Simulation summary

Crystal, Space group, experiment, Method, Result
Li₃OsIr₂, P6₃/mmc, -, r2SCAN, formation energy -0.11 eV per atom
AgI, Fm-3m, AgI (phase not stated): band gap 2.8 eV (298 K), an optimally tuned hybrid with spin-orbit coupling, calculated band gap 2.02 eV